Calculations on γ-WO₃ (ε_[001] = -0.8%, uniaxial) with DFT (PBE) (remark: doubtful: the cells may differ in a second way, such as a distortion that only some of them made, so their differences needn't come from the stated change) yield a mean transverse normal strain of 0.054 %.

With r2SCAN+rVV10, we obtain for Ge₂InSbTe₅ (P3m1, trigonal) (ε_[11̄00] = +1.6%, uniaxial) a mean transverse normal strain of -0.562 %.

Calculations on HfO2 (P42/nmc) (-1.2% uniaxial strain along [001]) with DFT (PBEsol) yield a mean transverse normal strain of 0.138 %.

Calculations on PdCoOS (R3m, rhombohedral) (ε_[0001] = -2.4%, uniaxial) with DFT (PBEsol) yield a mean transverse normal strain of 1.068 %.